According to TPSSh, AsNbP$_{2}$Ta$_{2}$ (Cc) (remark: doubtful: it includes the strain energy of another functional's geometry) has an alloy formation enthalpy from the Fdd2 parent compounds Nb$_{3}$AsP$_{2}$ and Ta$_{3}$AsP$_{2}$ of -1.461 meV/atom.